First-principles data

Formula & System & Method & Remark & Result \\
\hline
amorphous indium-gallium oxide (1:2 In:Ga) & O atom (bonded to 1 In and 2 Ga at 1.82 to 2.14 Å), defect-free, melt-quenched sample 7 & HSE06 on r²SCAN geometries & such values missed their lab check; a learned potential made the glass & oxygen-17 quadrupolar coupling C_Q 4.45 MHz \\
amorphous-phase In2O3 & O atom (bonded to 3 In; 2.85 Å from the defect) at interstitial H (charge -1; as a hydroxyl; nearest metals In at 2.7 Å, In at 2.8 Å, In at 2.9 Å, In at 3.2 Å and In at 3.7 Å) & r2SCAN & such values missed their lab check; a learned potential made the glass; metals trap two of the electrons, and in HSE06 such forms are almost never as stable as charge +1 & oxygen-17 quadrupolar coupling C_Q 4.66 MHz; asymmetry parameter of the nuclear quadrupole interaction 0.45 \\
a-InGaZnO (In:Ga:Zn = 4:1:1) & O atom (bonded to 2 In and 1 Ga; to 2 In and 2 Ga without the defect; 2.51 Å from the defect) at an O vacancy with one H 3.5 Å away (charge -1; as H on metal; the missing O was bonded to 2 In and 1 Ga; the metals nearest to the vacant site are In at 1.7 Å, In at 1.8 Å, In at 2.1 Å, In at 3.0 Å and In at 3.6 Å) & LAK on r²SCAN geometries & such values missed their lab check; a learned potential made the glass; it may ionize in a larger cell; metals trap two of the electrons, and in HSE06 such forms are almost never as stable as charge +1 & oxygen-17 quadrupolar coupling C_Q 4.27 MHz \\
amorphous indium-zinc oxide (1:3 In:Zn) & O atom (bonded to 1 In and 3 Zn; 3.40 Å from the defect) at an O vacancy with one H 3.9 Å away (charge -1; as H on metal; the missing O was bonded to 1 In and 3 Zn; the metals nearest to the vacant site are Zn at 1.5 Å, Zn at 1.7 Å, Zn at 1.8 Å, Zn at 2.6 Å and Zn at 2.9 Å) & r2SCAN & such values missed their lab check; a learned potential made the glass; metals trap two of the electrons, and in HSE06 such forms are almost never as stable as charge +1 & oxygen-17 quadrupolar coupling C_Q -2.48 MHz; asymmetry parameter of the nuclear quadrupole interaction 0.55 \\
amorphous-phase Ga2O3 & O atom (bonded to 3 Ga; 2.88 Å from the defect) at interstitial H (charge +1; as a hydroxyl; nearest metals Ga at 2.3 Å, Ga at 2.4 Å, Ga at 2.7 Å, Ga at 2.7 Å and Ga at 3.0 Å) & r2SCAN & such values missed their lab check; a learned potential made the glass & oxygen-17 quadrupolar coupling C_Q 5.15 MHz; asymmetry parameter of the nuclear quadrupole interaction 0.80 \\
InGaZnO4 quenched into the amorphous state at 3 K ps⁻¹ & O atom (bonded to 1 In, 1 Ga and 1 Zn; 2.98 Å from the defect) at an O vacancy (charge 0; the missing O was bonded to 2 In and 1 Ga; nearest metals In at 1.4 Å, In at 2.3 Å, Ga at 2.4 Å, In at 3.1 Å and Zn at 3.2 Å) & LAK on r²SCAN geometries & such values missed their lab check; a learned potential made the glass & oxygen-17 quadrupolar coupling C_Q -3.97 MHz \\
a-InGaZnO (In:Ga:Zn = 2:3:1) & O atom (bonded to 2 Ga and 1 Zn; 3.47 Å from the defect) at an O vacancy holding one H (charge -1; as H on metal; the missing O was bonded to 1 In, 2 Ga and 1 Zn; nearest metals Zn at 1.6 Å, Ga at 2.0 Å, Ga at 2.1 Å, In at 2.5 Å and Ga at 2.9 Å) & HSE06 on r²SCAN geometries & such values missed their lab check; a learned potential made the glass; it may ionize in a larger cell; metals trap two of the electrons, and in HSE06 such forms are almost never as stable as charge +1 & oxygen-17 quadrupolar coupling C_Q 5.06 MHz \\
amorphous gallium-zinc oxide (5:1 Ga:Zn) & O atom (bonded to 3 Ga; 3.45 Å from the defect) at an O vacancy holding one H (charge +1; as H on metal; the missing O was bonded to 3 Ga; nearest metals Ga at 1.9 Å, Ga at 2.0 Å, Ga at 2.3 Å, Ga at 3.4 Å and Ga at 3.4 Å) & LAK on r²SCAN geometries & such values missed their lab check; a learned potential made the glass & oxygen-17 quadrupolar coupling C_Q 4.97 MHz \\
a-InGaZnO (In:Ga:Zn = 2:2:1) & O atom (bonded to 2 In and 1 Ga; 3.06 Å from the defect) at interstitial H (charge +1; as a hydroxyl; nearest metals In at 2.7 Å, Zn at 2.9 Å, In at 3.0 Å, Zn at 3.0 Å and In at 3.0 Å) & LAK on r²SCAN geometries & such values missed their lab check; a learned potential made the glass; includes a lasting rearrangement of the glass & oxygen-17 quadrupolar coupling C_Q 4.61 MHz \\
amorphous indium-zinc oxide (1:1 In:Zn) & O atom (bonded to 2 In and 2 Zn; 2.82 Å from the defect) at interstitial H (charge -1; as H on metal; nearest metals Zn at 1.6 Å, In at 1.9 Å, Zn at 2.2 Å, In at 3.2 Å and In at 3.2 Å) & HSE06 on r²SCAN geometries & such values missed their lab check; a learned potential made the glass; usually not the lowest form at this charge & oxygen-17 quadrupolar coupling C_Q 1.84 MHz \\
amorphous In-Ga-Zn oxide (In:Ga:Zn = 1:3:2) & O atom (bonded to 1 Ga and 2 Zn; 2.83 Å from the defect) at an O vacancy holding one H (charge +1; as H on metal; the missing O was bonded to 3 Ga; nearest metals Ga at 1.8 Å, Ga at 1.8 Å, Ga at 3.3 Å, Ga at 3.4 Å and Ga at 3.4 Å) & HSE06 on r²SCAN geometries & such values missed their lab check; a learned potential made the glass & oxygen-17 quadrupolar coupling C_Q 3.38 MHz \\
amorphous In-Zn oxide (In:Zn = 1:5) & O atom (of a hydroxyl; neighbours Zn at 1.99 Å (which has 5 O), Zn at 2.03 Å (4 O), Zn at 2.15 Å (5 O); H at 0.967 Å; 0.97 Å from the defect) at interstitial H (charge +1; as a hydroxyl; nearest metals Zn at 2.2 Å, Zn at 2.3 Å, Zn at 2.5 Å, Zn at 2.8 Å and Zn at 2.9 Å) & LAK on r²SCAN geometries & such values missed their lab check; a learned potential made the glass & oxygen-17 quadrupolar coupling C_Q -7.59 MHz; asymmetry parameter of the nuclear quadrupole interaction 0.14 \\